## Nb4CN3 (space group Pm-3m)
PET-OMat-S (machine-learned potential) results
heat of formation: -0.8 eV atom⁻¹

## AuCuIn8 (space group C222)
PET-OMAD-S (machine-learned potential) results
heat of formation: -0.1 eV atom⁻¹

## cubic Y2CaSe4 (space group Fd-3m, #227)
r²SCAN results
remark: doubtful: it includes the strain energy of another functional's geometry
heat of formation: -2.2 eV atom⁻¹

## CoNi4Si10 (space group Immm)
r²SCAN results
heat of formation: -0.4 eV atom⁻¹

## rhombohedral CaHfO2F2 (space group R3m, #160)
GGA-PBE results
heat of formation: -3.6 eV atom⁻¹

## alpha-tin(II) oxide (space group P4/nmm, #129)
rVV10 results
remark: doubtful: it includes the strain energy of another functional's geometry
heat of formation: -1.4 eV atom⁻¹
experimental value: formation enthalpy -68.4 kcal/mol (single crystal, 298 K)

## rhombohedral NbSSe (space group R3m, #160)
PBE+D3(BJ) results
heat of formation: -1.0 eV atom⁻¹

## monoclinic SiGe (space group Cm, #8)
GGA-PBE results
remark: doubtful: it includes the strain energy of another functional's geometry
heat of formation: 0.0 eV atom⁻¹

## GaAlN2 (space group P3m1)
GGA-PBE results
heat of formation: -0.9 eV atom⁻¹

## cubic Be4CuZn (space group F-43m, #216)
GGA-PBE results
heat of formation: -0.1 eV atom⁻¹

## trigonal TiGeSi2C2Sn2 (space group P3m1, #156)
r²SCAN results
heat of formation: 0.5 eV atom⁻¹

## hexagonal TaMoN2 (space group P63/mmc, #194)
PET-OMat-S (machine-learned potential) results
heat of formation: -0.8 eV atom⁻¹

## monoclinic Al4Ga8C3 (space group C2, #5)
GGA-PBE results
heat of formation: 0.3 eV atom⁻¹

## tetragonal CsRbFCl (space group P4mm, #99)
DFT-LDA results
heat of formation: -2.4 eV atom⁻¹

## hexagonal CdZnPF (space group P-6m2, #187)
r²SCAN results
remark: doubtful: it includes the strain energy of another functional's geometry
heat of formation: -1.0 eV atom⁻¹

## orthorhombic Ba3AlAs3 (space group Cmce, #64)
GGA-PBE results
remark: doubtful: it includes the strain energy of another functional's geometry
heat of formation: -1.2 eV atom⁻¹

## 2H-tungsten(IV) telluride
rVV10 results
heat of formation: 0.0 eV atom⁻¹
experimental value: WTe2 (Pmn21): formation enthalpy -38 kJ/mol, or -0.131 eV/atom (single crystal, 298.15 K, fluorine combustion calorimetry)

## GaSb3SeTe5 (space group Pm)
GGA-PBE results
heat of formation: -0.2 eV atom⁻¹

## Mo2SSe3 (space group Pmn21)
r2SCAN+D3(BJ) results
heat of formation: -0.8 eV atom⁻¹

## rutile iridium(IV) oxide
GGA-PBE results
heat of formation: -0.8 eV atom⁻¹
experimental value: formation enthalpy -58 kcal/mol (298 K)

## In6Te3SeS2, sheet
r²SCAN results
heat of formation: -0.6 eV atom⁻¹

## orthorhombic IrNiGaBi (space group Pmn21, #31)
WC results
remark: doubtful: it includes the strain energy of another functional's geometry
heat of formation: -0.1 eV atom⁻¹

## W3Re (space group Immm)
MACE-MPA-0 (machine-learned potential) results
heat of formation: 0.1 eV atom⁻¹

## zinc blende cadmium monoxide
r²SCAN results
remark: doubtful: it includes the strain energy of another functional's geometry
heat of formation: -1.2 eV atom⁻¹
experimental value: CdO (Fm-3m): formation enthalpy -62.35 kcal/mol (298 K)